When Bi on the Po site (BiPo) in Cs<sub>2</sub>PoI<sub>6</sub> in Fm-3m, no. 225 (1 in every 4 substituted) is calculated with PBEsol, the substitution energy is 0.1 eV.